First-principles data

ωB97M-V without VV10//ωB97X-D3(BJ) run on gaseous Zr(vinyl)Cl3, name: trichloro(vinyl)zirconium (remark: not checked against measurements) finished: mean static electronic polarisability = 15.8 Å3
ωB97M-V without VV10//ωB97X-D3(BJ) run on gaseous WSCl, name: chlorosulfidotungsten (remark: not checked against measurements) finished: mean static electronic polarisability = 11.9 Å3
ωB97M-V without VV10//ωB97X-D3(BJ) run on gaseous BHEt, name: ethylhydridoboron (remark: not checked against measurements) finished: mean static electronic polarisability = 6.86 Å3
ωB97M-V without VV10//ωB97X-D3(BJ) run on gaseous Ir(SiH3)(CO)4, name: tetracarbonyl(silyl)iridium (remark: not checked against measurements) finished: mean static electronic polarisability = 18.6 Å3
ωB97M-V without VV10//ωB97X-D3(BJ) run on gaseous InHF2, name: difluorohydridoindium (remark: not checked against measurements) finished: mean static electronic polarisability = 4.84 Å3
ωB97M-V without VV10//ωB97X-D3(BJ) run on gaseous ReBr3, name: rhenium tribromide (remark: not checked against measurements) finished: mean static electronic polarisability = 16.1 Å3
ωB97M-V without VV10//ωB97X-D3(BJ) run on gaseous WI2, name: tungsten diiodide (remark: not checked against measurements) finished: mean static electronic polarisability = 17.7 Å3
ωB97M-V without VV10//ωB97X-D3(BJ) run on gaseous ZnCpCl, name: chloro(cyclopentadienyl)zinc (remark: not checked against measurements) finished: mean static electronic polarisability = 13.2 Å3
ωB97M-V without VV10//ωB97X-D3(BJ) run on gaseous Si2Cl6, name: hexachlorodisilane (HCDS) (remark: not checked against measurements) finished: mean static electronic polarisability = 19.4 Å3
ωB97M-V without VV10//ωB97X-D3(BJ) run on gaseous Ti(C5Me5)(OMe)3, name: trimethoxo(pentamethylcyclopentadienyl)titanium (remark: not checked against measurements) finished: mean static electronic polarisability = 30.0 Å3
ωB97M-V without VV10//ωB97X-D3(BJ) run on gaseous AlMe2(OPh), name: dimethyl(phenoxo)aluminium (remark: not checked against measurements) finished: mean static electronic polarisability = 18.5 Å3
ωB97M-V without VV10//ωB97X-D3(BJ) run on gaseous InOBr, name: bromooxoindium (remark: not checked against measurements) finished: mean static electronic polarisability = 9.10 Å3
ωB97M-V without VV10//ωB97X-D3(BJ) run on gaseous MgClI, name: chloroiodomagnesium (remark: not checked against measurements) finished: mean static electronic polarisability = 10.8 Å3
ωB97M-V without VV10//ωB97X-D3(BJ) run on gaseous Cu(PH3), name: (phosphine)copper (remark: not checked against measurements) finished: mean static electronic polarisability = 13.6 Å3
ωB97M-V without VV10//ωB97X-D3(BJ) run on gaseous AuF, name: gold monofluoride (remark: not checked against measurements) finished: mean static electronic polarisability = 4.26 Å3
ωB97M-V without VV10//ωB97X-D3(BJ) run on gaseous Fe(CO), name: carbonyliron (remark: not checked against measurements; a ground state's spin is unsure) finished: mean static electronic polarisability = 11.9 Å3
ωB97M-V without VV10//ωB97X-D3(BJ) run on gaseous Fe(CO)4(NH3), name: amminetetracarbonyliron (remark: not checked against measurements) finished: mean static electronic polarisability = 15.3 Å3
ωB97M-V without VV10//ωB97X-D3(BJ) run on gaseous CoOCl, name: chlorooxocobalt (remark: not checked against measurements) finished: mean static electronic polarisability = 7.03 Å3
ωB97M-V without VV10//ωB97X-D3(BJ) run on gaseous BClBr, name: bromochloroboron (remark: not checked against measurements) finished: mean static electronic polarisability = 7.83 Å3
ωB97M-V without VV10//ωB97X-D3(BJ) run on gaseous InCl2(NH3), name: amminedichloroindium (remark: not checked against measurements) finished: mean static electronic polarisability = 12.5 Å3
ωB97M-V without VV10//ωB97X-D3(BJ) run on gaseous HfCp(OMe), name: (cyclopentadienyl)(methoxo)hafnium (remark: not checked against measurements; spin-contaminated) finished: mean static electronic polarisability = 19.6 Å3
ωB97M-V without VV10//ωB97X-D3(BJ) run on gaseous AlMe(OMe)2, name: dimethoxo(methyl)aluminium (remark: not checked against measurements) finished: mean static electronic polarisability = 10.5 Å3
ωB97M-V without VV10//ωB97X-D3(BJ) run on gaseous AlHFCl, name: chlorofluorohydridoaluminium (remark: not checked against measurements) finished: mean static electronic polarisability = 5.71 Å3
ωB97M-V without VV10//ωB97X-D3(BJ) run on gaseous GeH2(SMe2), name: (dimethyl sulfide)dihydridogermanium (remark: not checked against measurements) finished: mean static electronic polarisability = 13.4 Å3
ωB97M-V without VV10//ωB97X-D3(BJ) run on gaseous AlH2(PH3), name: dihydrido(phosphine)aluminium (remark: not checked against measurements) finished: mean static electronic polarisability = 12.0 Å3
ωB97M-V without VV10//ωB97X-D3(BJ) run on gaseous SiF2BrI, name: bromodifluoroiodosilane (remark: not checked against measurements) finished: mean static electronic polarisability = 11.5 Å3
ωB97M-V without VV10//ωB97X-D3(BJ) run on gaseous YCl3, name: yttrium trichloride (remark: not checked against measurements) finished: mean static electronic polarisability = 11.7 Å3
ωB97M-V without VV10//ωB97X-D3(BJ) run on gaseous Zn(nPr), name: propylzinc (remark: not checked against measurements) finished: mean static electronic polarisability = 12.1 Å3
ωB97M-V without VV10//ωB97X-D3(BJ) run on gaseous In(iPr)3, name: triisopropylindium (remark: not checked against measurements) finished: mean static electronic polarisability = 22.7 Å3
ωB97M-V without VV10//ωB97X-D3(BJ) run on gaseous RuCl(CO)4, name: tetracarbonylchlororuthenium (remark: not checked against measurements) finished: mean static electronic polarisability = 16.5 Å3
ωB97M-V without VV10//ωB97X-D3(BJ) run on gaseous GeH(GeH3), name: (germyl)hydridogermanium (remark: not checked against measurements) finished: mean static electronic polarisability = 11.1 Å3
ωB97M-V without VV10//ωB97X-D3(BJ) run on gaseous HfCl2(OH), name: dichloro(hydroxo)hafnium (remark: not checked against measurements) finished: mean static electronic polarisability = 11.4 Å3